Calculations on NaTl2FeF6 in Fm-3m with r2SCAN+U yield a density of 6.60 g/cm³ and an energy above competing phases of -52 meV/atom. Calculations on YCuTe2 in P3m1 with r2SCAN+rVV10 yield a density of 6.10 g/cm³, an energy above competing phases of 29 meV/atom and a cohesive energy of 4.42 eV/atom. With DFT (PBE), we obtain for Be4BO4N in R3m a density of 3.07 g/cm³, an energy above competing phases of 67 meV/atom and a cohesive energy of 6.27 eV/atom. With r2SCAN+rVV10, we obtain for SrCuTeO4 in Cc a density of 5.52 g/cm³ and a cohesive energy of 4.51 eV/atom. Calculations on Bi2ScGaO6 in Pm with r2SCAN+rVV10 yield a density of 7.61 g/cm³, an energy above competing phases of 43 meV/atom and a cohesive energy of 5.06 eV/atom. Calculations on PuAsSe in P4/nmm with DFT (r2SCAN) yield a density of 9.56 g/cm³, an energy above competing phases of 7 meV/atom, a cohesive energy of 4.36 eV/atom and a states at Fermi level of 0.25 per eV per atom. Calculations on Ga2Zr5N3 in R-3m with DFT (PBE) yield a density of 6.87 g/cm³, an energy above competing phases of 24 meV/atom, a cohesive energy of 6.48 eV/atom and a states at Fermi level of 0.36 per eV per atom. Calculations on Y13Co6 in Im-3 with DFT (r2SCAN) yield a density of 5.18 g/cm³, an energy above competing phases of 75 meV/atom, a cohesive energy of 4.31 eV/atom and a states at Fermi level of 0.85 per eV per atom. With r2SCAN+rVV10, we obtain for Cs2KLiCl4 in I-42d a density of 2.94 g/cm³, an energy above competing phases of 89 meV/atom and a cohesive energy of 3.36 eV/atom. With r2SCAN+rVV10, we obtain for NaAg3Te in P-3 a density of 6.57 g/cm³, an energy above competing phases of 113 meV/atom, a cohesive energy of 2.90 eV/atom and a states at Fermi level of 0.14 per eV per atom. Calculations on HgTaS2 in R-3m with r2SCAN+D3 yield a density of 8.63 g/cm³, an energy above competing phases of 34 meV/atom and a states at Fermi level of 0.41 per eV per atom. Calculations on LiV2O4 in P4_1 with r2SCAN+U yield a density of 4.07 g/cm³. Calculations on KMo2O6 in P4/mmm with r2SCAN+U yield a density of 4.73 g/cm³, an energy above competing phases of 77 meV/atom and a states at Fermi level of 0.11 per eV per atom. Calculations on PbNb2S3 in P-6m2 with DFT (PBE) yield a density of 6.73 g/cm³, an energy above competing phases of 15 meV/atom, a cohesive energy of 5.31 eV/atom and a states at Fermi level of 0.23 per eV per atom. With DFT (r2SCAN), we obtain for KLi2CuO2 in I4mm a density of 3.16 g/cm³, an energy above competing phases of 118 meV/atom and a cohesive energy of 3.68 eV/atom. With DFT (PBE), we obtain for full-Heusler Co2ZrGa a density of 8.31 g/cm³, an energy above competing phases of -22 meV/atom, a cohesive energy of 5.16 eV/atom and a states at Fermi level of 0.36 per eV per atom. Calculations on KFeF4 in Pm with DFT (PBE) yield a density of 3.00 g/cm³, an energy above competing phases of 54 meV/atom and a cohesive energy of 4.15 eV/atom. With r2SCAN+rVV10, we obtain for NaCaBi in F-43m a density of 4.37 g/cm³ and a cohesive energy of 2.78 eV/atom. Calculations on Eu2O2(SO4) in I-42m with DFT (r2SCAN) yield a density of 5.93 g/cm³, an energy above competing phases of 71 meV/atom and a cohesive energy of 5.20 eV/atom. With DFT (PBE), we obtain for ZrTiO4 in I-4m2 a density of 4.29 g/cm³, an energy above competing phases of 35 meV/atom and a cohesive energy of 7.20 eV/atom. In the lab, ZrTiO4 (orthorhombic, Pbcn) shows a density of 5.06 g/cm³. With hybrid DFT (HSE06), we obtain for KCuZrTe3 in Cmcm a density of 5.31 g/cm³ and an energy above competing phases of -36 meV/atom. With r2SCAN+D4, we obtain for PBrCl8 in Cm a density of 2.31 g/cm³ and an energy above competing phases of 41 meV/atom. Calculations on AlVO4 in P-1 with DFT (r2SCAN) yield a density of 3.34 g/cm³, an energy above competing phases of -41 meV/atom and a cohesive energy of 6.12 eV/atom. With r2SCAN+U, we obtain for perovskite TlCrO3 a density of 9.11 g/cm³ and an energy above competing phases of 50 meV/atom. With DFT (r2SCAN), we obtain for LuRhSe3 in Pnma a density of 8.37 g/cm³, an energy above competing phases of 95 meV/atom and a cohesive energy of 4.68 eV/atom. Calculations on LaMnO3 in Pnma with r2SCAN+U yield a density of 6.62 g/cm³, an energy above competing phases of -35 meV/atom and a states at Fermi level of 0.09 per eV per atom. When it is measured, the density is 6.84 g/cm³. With DFT (r2SCAN), we obtain for PaIn3 in Pm-3m a density of 9.54 g/cm³, an energy above competing phases of -139 meV/atom, a cohesive energy of 3.65 eV/atom and a states at Fermi level of 1.21 per eV per atom. With DFT (r2SCAN), we obtain for MnVO3 in Cc a density of 5.07 g/cm³, an energy above competing phases of 37 meV/atom and a cohesive energy of 5.64 eV/atom. With DFT (r2SCAN), we obtain for Ba3SrTa2O9 in P-3m1 a density of 7.16 g/cm³, an energy above competing phases of -29 meV/atom and a cohesive energy of 6.57 eV/atom. Calculations on ZrSiS in P4/nmm with DFT (PBE) yield a density of 4.89 g/cm³, a cohesive energy of 5.84 eV/atom and a states at Fermi level of 0.14 per eV per atom. When it is measured, the density is 4.96 g/cm³ (tetragonal, calculated from X-ray cell). With r2SCAN+rVV10, we obtain for TlAgCd2Se4 in Pmn2_1 a density of 6.19 g/cm³, an energy above competing phases of 23 meV/atom and a cohesive energy of 2.83 eV/atom. Calculations on Li4Mg3HgAs4 in P-43m with DFT (PBEsol) yield a density of 4.23 g/cm³.